First-principles data

the Co-Pt compound Co₂Pt₃ in I4/mmm, tetragonal was studied in r2SCAN, where its Co magnetic moment equals 2.24 μ_B.

FrU(PO4)2 in P-3m1 was studied in r2SCAN+U, where its U magnetic moment equals 0.89 μ_B.

Within r2SCAN, calcium rhodium oxide (CaRhO₃) in Cmcm, orthorhombic is found to have a Rh magnetic moment of 0.49 μ_B.

GdY3(PO4)4 in Cm was studied in r2SCAN, where its Gd magnetic moment equals 6.88 μ_B.

TiNiGa in P-62m was studied in r2SCAN, where its Ti magnetic moment equals 0.20 μ_B.

Within r2SCAN, the Ba-Ag-Au compound Ba₈Ag₃Au₂ in Cmmm, orthorhombic is found to have an Au magnetic moment of 0.09 μ_B.

Bi2NiCoO6 in P21/c was studied in r2SCAN+U, where its Ni magnetic moment equals 1.63 μ_B.

Within r2SCAN, CeYSeS in R3m, rhombohedral is found to have a Ce magnetic moment of 1.05 μ_B.

Mn4GaSe8 in F-43m was studied in r2SCAN, where its Mn magnetic moment equals 3.78 μ_B and its Ga magnetic moment equals 0.05 μ_B.

Within r2SCAN+rVV10, Mn2Te2S in R-3m is found to have a Mn magnetic moment of 4.03 μ_B, a Te magnetic moment of -0.19 μ_B and a S magnetic moment of 0.05 μ_B.

FeCo6Zn in P-6m2 was studied in r2SCAN, where its Fe magnetic moment equals 2.92 μ_B and its Zn magnetic moment equals -0.06 μ_B.

Within r2SCAN+U+rVV10, potassium copper rhodium bromide (KCuRhBr₆) in C2, monoclinic is found to have a Cu magnetic moment of 0.50 μ_B and a Rh magnetic moment of 0.03 μ_B.